First-principles data

formula; case; theory; remark; result
a-ZnSnO3; reaction Zn-O + H2 → Zn-H + H-O of one molecule with one Zn-O bond, at one 2.07 Å bond picked for a low transition state, with the attacked Zn bonded to 4 O, and the leaving O to 3 Zn and 1 Sn at angles of 97°, 111° and 125° to the bond; transition-state theory on r2SCAN+rVV10; "not checked against measurements; a learned potential made the glass; other bonds change too; may be several orders of magnitude too high; the search is unsure in glasses with a metal; reducing the cations instead may be far more favourable; includes a lasting rearrangement of the glass; no tunnelling or back reaction"; base-10 logarithm of the per-bond reaction rate in s⁻¹ under equilibrium with the gas phase (p = 1 bar, T = 25 °C) -7.3
amorphous LaAlO3; reaction Al-O + H2O → Al-OH + H-O of one molecule with one Al-O bond, at one 1.75 Å bond picked as typical, with the attacked Al bonded to 4 O, and the leaving O to 2 Al and 2 La at angles of 85°, 121° and 126° to the bond; transition-state theory on r2SCAN+rVV10; "not checked against measurements; a learned potential made the glass; other bonds change too; may be several orders of magnitude too high; the search is unsure in glasses with a metal; no tunnelling or back reaction"; base-10 logarithm of the per-bond reaction rate in s⁻¹ under equilibrium with the gas phase (p = 1 bar, T = 25 °C) -15.0
a-SiOCN containing 11 at.% H (Si40O40N18C10H14 cell); reaction Si-C + HCl → Si-Cl + H-C of one molecule with one Si-C bond, at one 1.98 Å bond picked for a low transition state, with the attacked Si bonded to 3 O and 1 C, and the leaving C to 2 H and 2 Si at angles of 101°, 102° and 140° to the bond; transition-state theory on r2SCAN+rVV10; "not checked against measurements; the glass is a bond-switching model; includes a lasting rearrangement of the glass; a higher saddle may lie on the way; no tunnelling or back reaction"; "base-10 logarithm of the per-bond reaction rate in s⁻¹ under equilibrium with the gas phase (p = 1 bar, T = 400 °C) 0.1; base-10 logarithm of the per-bond reaction rate in s⁻¹ under equilibrium with the gas phase (p = 1 bar, T = 900 °C) 2.9"
amorphous GeSe; reaction Ge-Se + CH3OH → Ge-OCH3 + H-Se of one molecule with one Ge-Se bond, at one 2.58 Å bond picked as typical, with the attacked Ge bonded to 2 Se and 1 Ge, and the leaving Se to 3 Ge at angles of 92° and 93° to the bond; transition-state theory on r2SCAN+rVV10; "not checked against measurements; a learned potential made the glass; other bonds change too; may be several orders of magnitude too high; includes a lasting rearrangement of the glass; no tunnelling or back reaction"; base-10 logarithm of the per-bond reaction rate in s⁻¹ under equilibrium with the gas phase (p = 1 bar, T = 25 °C) -28.5